Simulation summary

When a near-interface Si vacancy in SiO<sub>2</sub>/Si(111) (0.9 Å into Si from interface 1, site bonded to 1 O and 3 Si) is calculated with HISS (remark: one site in one model; shallow levels aren't counted; probably a metastable form), the defect charge state with the Fermi level at the Si conduction band edge is -1 e.